First-principles data

r2SCAN meta-GGA run on CaAuZn4 (space group Cmcm) finished: imaginary part of the interband dielectric function at 0.5 eV = 148, imaginary part of the interband dielectric function at 0.75 eV = 72, imaginary part of the interband dielectric function at 1 eV = 43, imaginary part of the interband dielectric function at 1.25 eV = 33, imaginary part of the interband dielectric function at 1.5 eV = 24, imaginary part of the interband dielectric function at 2 eV = 13
r2SCAN meta-GGA run on LaSc3Fe (space group Pm-3m) finished: largest sphere-integrated spin magnetisation = 0.86 μB
r2SCAN meta-GGA run on TiZn6 (space group R-3m) finished: mean Bader charge on titanium atoms = 1.27 e, mean Bader charge on zinc atoms = -0.21 e
r2SCAN meta-GGA run on Nb4GaGeC2 (space group P-6m2) finished: imaginary part of the interband dielectric function at 3 eV = 17, imaginary part of the interband dielectric function at 5 eV = 11